[r²SCAN + spin-orbit coupling] V2Mn3Si [Cmmm]: bound on the energy product = 101 kJ/m³, spin magnetisation = 0.71 T
[r²SCAN + spin-orbit coupling] MnCu5Zn6 [Immm]: bound on the energy product = 17 kJ/m³, spin magnetisation = 0.29 T